Simulation summary

r²SCAN run on Ni₃Al in Pm-3m, no. 221, bromine interstitial, bromine in its most stable position, adjacent to 6 Ni, with off-site displacement of host Ni (remark: run without spin, though r2SCAN would give the crystal moments) finished: ħω_min of the three Br normal modes (frozen host) = 33 meV, energy quantum of the second-highest of the three localised bromine vibrations with the host held fixed = 33 meV, vibrational quantum hν of Br in a rigid host (stiffest of three modes) = 37 meV
r²SCAN run on TaN in P-6m2, interstitial Br, most stable site, Br takes a site of N and pushes that atom out, Br next to 6 N and 6 Ta, host N displaced off the lattice sites finished: ħω_min of the three Br normal modes (frozen host) = 37 meV, energy quantum of the second-highest of the three localised bromine vibrations with the host held fixed = 42 meV, vibrational quantum hν of Br in a rigid host (stiffest of three modes) = 43 meV
r²SCAN run on Ru₂Al₃ in I4/mmm, no. 139, one Br atom captured by the Al monovacancy, most stable Al vacancy site, Br with 5 Ru and 5 Al neighbors finished: ħω_min of the three Br normal modes (frozen host) = 25 meV, energy quantum of the second-highest of the three localised bromine vibrations with the host held fixed = 27 meV, vibrational quantum hν of Br in a rigid host (stiffest of three modes) = 27 meV